DFT results

We ran r²SCAN+rVV10 on W2MoSe6 (P3m1) and found that its calculated bandgap is 1.11 eV.
When MnRb$_{2}$Cl$_{4}$ (I4/mmm) is calculated with r²SCAN+U+rVV10, the calculated bandgap is 4.65 eV.
We ran DFT-r2SCAN on LiMoS2 (P-1) and found that its calculated bandgap is 1.17 eV.
We ran DFT-r2SCAN on RuCaF$_{6}$ (R$\bar{3}$) and found that its calculated bandgap is 0.62 eV.